Calculations on TiAu3 (Pmmn) with r2SCAN yield an elastic tensor component C44 of 61.5 GPa, an elastic tensor component C55 of 46.3 GPa and an elastic tensor component C66 of 38.4 GPa. Calculations on the Sr-Pd-Sn compound Sr2Pd3Sn4 (No. 69) with r2SCAN yield an unscreened intraband plasma energy of 3.85 eV, a minimum Drude plasma frequency over polarization directions of 3.48 eV, a lowest plasmon energy of 12.24 eV, a localised surface plasmon Q factor (−ε1/ε2) for 633 nm light of 0.24, an opaque-surface solar absorptance α_sol of 40 % and a VLT (10 nm film) of 25 %.